Computed values

Calculations on a nanosheet of Bi₆Te₆Se₂S with DFT (LDA) (remark: doubtful: it includes the strain energy of another functional's geometry) yield an alloy formation energy referenced to the corresponding Bi₂Te₂Se and Bi₂Te₂S sheets of 2.378 meV/atom.